DFT results

[LDA] ZnCaSi2N4 (space group I-4, no. 82): formation energy = -1.52 eV per atom
[r²SCANh] 2H-barium nickelate: computed widest gap near the Fermi level = 2.870 eV, computed gap between filled and empty levels = 2.870 eV
[Stillinger-Weber (force field)] ordered Cd0.2Hg0.8Te (space group I-4m2, no. 119): elastic constant C44 = 18.58 GPa, Poisson's ratio (Hill average) = 0.338, longitudinal speed of sound in a polycrystal = 2.871 km/s, transverse speed of sound in a polycrystal = 1.422 km/s, elastic Debye temperature = 147.0 K
[r2SCAN] (10-10)-oriented Al2MgB6 surface (space group P6/mmm, no. 191), slab thickness = 13.6 Å: density of states within about 0.2 eV of the Fermi level = 0.147 states/eV per atom